DFT results

brookite (TiO2), under uniaxial strain of +0.8% in the [001] direction by PBEsol => calculated band gap 2.35 eV; vs observed: unstrained TiO2 (brookite, Pbca): band gap = 3.3 eV (approximate value)
CsNaSeF6 in P312 by PBEsol+D3(BJ) => volume 19.4 Å³/atom